| formula | space group | case | method | remark | result |
|---|---|---|---|---|---|
| S in place of one Ti atom 1.0 Å below the Si-terminated C49-TiSi2(021) surface | - | axes a < c < b, S relaxes off the site | BEEF-vdW on rescaled rev-vdW-DF2 geometries | the same calculation in rev-vdW-DF2 missed its lab check on pure metals; the real surface would probably be partly covered by its own adatoms; metastable, as the impurity lies lower away from the site | substitution energy of S for Ti (S referenced to gas-phase H2S minus H2, Ti to solid Ti) 1.97 eV |
| Br-covered Rh(100) at a coverage of 13.9 Br atoms/nm², starting from the clean surface | - | reaction Br(g) → Br(surface), lateral cell area of 1.15 nm² | rev-vdW-DF2//r²SCAN+rVV10 | r2SCAN+rVV10 missed its lab check; a rebuilt layer, which a real surface needn't reach; its electronic state is in doubt | mean reaction energy between zero coverage and this coverage -2.48 eV |
| the aqueous cleavage of the Si-F bond of Si(OSiH3)3-F (a cluster model of fluorinated SiO2) by OH⁻ | - | 3 further explicit waters, etchant at 1 mol/L, associative path | ωB97M-V/C-PCM//B3LYP-D4 | this method missed its lab check; rough, as its top isn't a saddle | activation free energy at 25 °C (largest rise from the reactants or any earlier minimum) 39.3 kJ/mol; log10 of the reaction rate per bond in 1/s from the Eyring equation at 25 °C with 1 M etchant 5.9 |
| amorphous In-Ga oxide (In:Ga = 1:5) | - | O atom (bonded to 2 In and 2 Ga; to 1 In and 2 Ga without the defect; 3.22 Å from the defect) at an O vacancy holding one H (charge -1; as H on metal; the missing O was bonded to 1 In and 2 Ga; nearest metals Ga at 1.8 Å, In at 2.1 Å, Ga at 2.1 Å, Ga at 3.4 Å and Ga at 3.6 Å) | r2SCAN | not checked against measurements; a learned potential made the glass; metals trap two of the electrons, and in HSE06 such forms are almost never as stable as charge +1; without the cell's charged background, about 0.2 eV higher per unit of positive charge; with the core hole its sign may differ | O 1s binding energy shift in the initial-state approximation, relative to the O mean in the pristine film 0.25 eV; initial-state oxygen 1s core-electron binding energy minus that of the same atom without the defect 0.57 eV |
| a-Si3N4 with 4.3 NH2/nm² and 4.3 NH/nm² | - | etch step (*N)Si(OH)3 + H2O(g) → *NH + Si(OH)4(g) (H2O breaking the last Si-N back bond, with a neighbouring group of the surface as the proton's relay; once the site has reacted with 2 H2O), Si center with bond distances of 1.62, 1.64 and 1.64 Å to O and 1.75 Å to N before reaction, 1.75 Å bond cleaved, 1.16 nm² simulation cell | HSE06-D3(BJ)//r²SCAN+rVV10 | its edge-sharing tetrahedra may be unusually reactive; one patch of a glass that a learned potential made; one site of one small amorphous model; the surface is metastable, as it has a lower form | calculated HOMO–LUMO gap of the thin slab after the step (including surface states, any gaseous product removed) 4.46 eV; highest occupied orbital energy ε_HOMO of the slab relative to E_vac (post-step, any volatile product removed) -5.30 eV; vacuum-referenced energy of the slab's lowest unoccupied state after reaction and desorption of any volatile product -0.84 eV |
| gas-phase dissociation SnMe3Et → SnMe3 + C2H5 | - | - | CCSD(T)//ωB97X-D3(BJ) | not checked against measurements | BDE(0 K) 2.85 eV |
| hexagonal La2O3 | P-3m1, #164 | silicon–vacancy defect pair (Si(La)–V(O)), charge +1, on the O site with 4 La at 2.37 to 2.45 Å, atom: Si with 3 O at 1.71 to 1.74 Å, part of the defect | r2SCAN | - | QTAIM atomic charge of Si in the ground state 1.77 e |
| the reactant complex of the gas-phase protolysis RhF6 + HCl → RhClF5 + HF | - | quartet | ωB97X-D3(BJ) | - | distance between the H and F atoms that become bonded in the reaction 2.35 Å; Mayer bond order for the hydrogen–fluorine bond established in the course of the reaction 0.00 |
| a-Na2Si2O5 | - | reaction Si-O + HF → Si-F + H-O of one molecule with one Si-O bond, for one representative 1.67 Å Si–O bond, attacked Si coordinated by 4 O, leaving O by 2 Si, Si–O–Si angle 128° | PBE0-D3(BJ) on r²SCAN+rVV10 geometries | not checked against measurements; a learned potential made the glass; other bonds change too; the search is unsure in glasses with a metal | energy of the molecular precursor state relative to the gas-phase molecule plus the empty glass -0.96 eV |
| m-HfO2 | - | lanthanum–zirconium defect pair (La(Hf)–Zr(Hf)), charge 0, spin 1/2, about C1 symmetry, nucleus: Zr with 7 O at 1.97 to 2.27 Å, part of the defect, 3.89 Å from the atom with the most spin | DD-PBE0 on HSE06 geometries | - | quadrupolar coupling constant of ⁹¹Zr 31.0 MHz; atomic spin population (Voronoi partitioning) 0.000 electrons |
| AlF3 | - | F primary knock-on atom (PKA), α-AlF3 structure, struck atom bonded to 2 Al, 176-atom cell, T = 0 K, recoil along [0.86 0.14 -1 0.32] (four-index hexagonal axes), 29° off the nearest bond vector, passing 0.9 Å from the Al atom 1.6 Å ahead, one 29.7 eV recoil run | PBEsol on r²SCAN geometries | not checked against measurements | stored energy E_stored of the displacement damage after structural relaxation 5.23 eV |
| α-quartz SiO2 | P3221, #154 | gallium–zirconium defect pair (Ga(Si)–Zr(Si)), total spin moment of 1 μB in the 0 charge state and 0 μB in the -1 charge state | HSE06 + one-dimensional multiphonon theory | the pair isn't bound at some charges; the carrier changes its orbital on the way; from an extrapolated curve; near or past the s-wave limit, so it only shows fast capture; depends on where the coupling is taken; such values missed their lab check badly, and real capture can be far faster | direct nonradiative multiphonon hole capture cross section at T = 300 K, initial charge state -1 1.2e-13 cm²; direct nonradiative multiphonon hole capture cross section at T = 150 K, initial charge state -1 2e-13 cm²; direct nonradiative multiphonon hole capture cross section at T = 450 K, initial charge state -1 9.3e-14 cm²; hole trapping coefficient at 300 K via direct multiphonon emission, trap charge state -1 prior to capture 6.9e-07 cm³/s; apparent activation energy E_σ for hole capture at charge -1, from the cross-section near 300 K -0.02 eV |
| Al2O3 on InGaZnO4 (both amorphous) | - | O atom (bonded to 1 H at 0.96 Å, 1 Zn at 1.96 Å and 2 In at 2.20 to 2.36 Å; bonded to the added H; 3.1 Å into the amorphous InGaZnO4 from the interface) at an O vacancy with added H (charge +3; 2.1 Å into the amorphous InGaZnO4 from the interface) in a stack | HSE06 | one small model of the interface; includes a wider rearrangement of the stack; an unsure alignment; atoms move off their sites; the passivant doesn't stay bonded at the defect | oxygen partial atomic charge (IAO scheme, ground state) -0.85 e |
| Si(100)-(2×1), with one H on each dimer atom | - | band of the antisymmetric Si-C stretch of CH3 bonded to Si (mixed with the rock of CH3 bonded to Si; 2 modes per cell) at the reacting site after the step Si-H* + SiMe3(NMe2) → Si-SiMe3* + HNMe2, 1.2 nm² cell | rev-vdW-DF2 | the product may have lower forms | harmonic freq. (intensity-weighted avg.) 676 1/cm |
| zinc-blende InP | F-43m | P on In's site next to Sn on In's site, charge +1, Cs symmetry, local vibrational mode: the 3rd highest of 11, mostly of atoms other than the defect's P, in a phonon gap | PBEsol at r²SCAN's lattice | its lab check passed, but had no case like this | ω_harm (64-site cell, 1 k-point) 273 1/cm |
| a single V adatom on bare RuAl(110) | - | - | transition-state theory on rev-vdW-DF2 | the same calculation in r2SCAN+rVV10 missed its lab check on barriers; a lower route may have been missed; functionals disagree on its spin | k_hop per path along the easiest direction (T = 25 °C) 3.9e-09 s⁻¹; k_hop per path along the easiest direction (T = 100 °C) 8e-05 s⁻¹; k_hop per path along the easiest direction (T = 250 °C) 6.6 s⁻¹; k_hop per path along the easiest direction (T = 400 °C) 3500 s⁻¹ |
| amorphous Ga-Zn oxide (Ga:Zn = 2:1) | - | O atom (bonded to 3 Ga; 2.54 Å from the defect) at an O vacancy holding one H (charge +1; as H on metal; the missing O was bonded to 2 Ga and 1 Zn; nearest metals Ga at 1.9 Å, Zn at 2.0 Å, Ga at 2.5 Å, Ga at 2.5 Å and Zn at 3.5 Å) | LAK on r²SCAN geometries | such values missed their lab check; a learned potential made the glass; includes a lasting rearrangement of the glass | ¹⁷O quadrupole coupling constant (C_Q) 5.27 MHz |
| YAl3N4 | Cm, #8 | rhodium incorporated on the yttrium sublattice (Rh(Y)), atomically ordered alloy | DD-RSH-CAM | a charge may not be stable; the carriers may be the host's own | most positive stable charge state 4 e |
| F-decorated V_O near the interface between the (001) face of monoclinic HfO2 and amorphous SiO2 | - | located in the monoclinic-phase HfO2, 1.5 Å off interface #1 | HSE06 | one site in one model; not checked against measurements | E_bind of F (isolated-atom reference, positive = stable against loss of the atom), same charge +1 with and without the atom 7.27 eV; E_bind of F (isolated-atom reference, positive = stable against loss of the atom), same charge 0 with and without the atom 6.11 eV; E_bind of F (isolated-atom reference, positive = stable against loss of the atom), same charge -1 with and without the atom 6.84 eV; binding energy (positive if bound) relative to a free F atom (Fermi level at the CBM of monoclinic HfO2) 6.84 eV |
| In on Si's site near the interface of amorphous SiO2 on amorphous InGaZnO4 (model 2) | - | 3.0 Å into the amorphous SiO2 from interface 1, at a site bonded to 4 O, Fermi level at the VBM of amorphous InGaZnO4, against tetragonal In and Si | HISS | one site in one model; a hybrid's energy for a metal is a doubtful reference; not checked against measurements | formation energy (q = +1) 6.58 eV; formation energy (q = 0) 8.02 eV; formation energy (q = -1) 9.30 eV |
| Σ3 (112)[1-10] symmetric tilt CSL boundary in CsCl-type RhAl with Rh substituted by Sn | - | solute coverage of one atom per 0.87 nm² | RPBE | not checked against measurements | Rice-Wang embrittlement energy per solute atom, signed negative for embrittlers and positive for cohesion enhancers, solute at its lowest-energy site on either fracture surface -3.19 eV |
| interstitially incorporated Bi in amorphous Ru80P20 | - | atom relaxed after insertion at the largest voids, unweighted mean over sites | PBEsol on r²SCAN geometries | not checked against measurements; a learned potential made the glass | solution energy with bulk bismuth as the reference state 2.11 eV |
| amorphous Ga-Zn oxide (Ga:Zn = 1:5) | - | O atom (bonded to 4 Zn; 3.05 Å from the defect) at an O vacancy (charge 0; the missing O was bonded to 5 Zn; nearest metals Zn at 1.9 Å, Zn at 2.0 Å, Zn at 2.1 Å, Zn at 2.4 Å and Zn at 2.6 Å) | LAK on r²SCAN geometries | such values missed their lab check; a learned potential made the glass | ¹⁷O quadrupole coupling constant (C_Q) -2.48 MHz |
| two-layer heterojunction with WS2 above and polar α-In2Se3 below | - | √7×√7 on 2×2 cells, rotated by 19°, the polar layer strained to fit, the polar layer's dipole away from WS2, which lies on its sixfold side | HSE06 on r²SCAN+rVV10 geometries | not checked against measurements | E_V − E_vac for WS2 (E_vac taken beneath the polar layer) -4.962 eV; conduction band offset ΔE_c (WS2 minus polar layer) 1.780 eV; E_CB of WS2 on the vacuum scale (zero in the vacuum beneath the polar layer) -2.643 eV |